Q: What does r²SCAN give for Mg4Pt2InSi (P-6m2)?
A: The Re(ε) at 633 nm is -3.3 and the imaginary part of the relative permittivity at 633 nm is 20.

Task: estimate the r²SCAN result for Pd15In4Bi (P4/mmm).
Answer: dNN(Pd–In) 2.81 Å, Pd–Pd nearest-neighbor distance 2.81 Å and dNN(Pd–Bi) 2.84 Å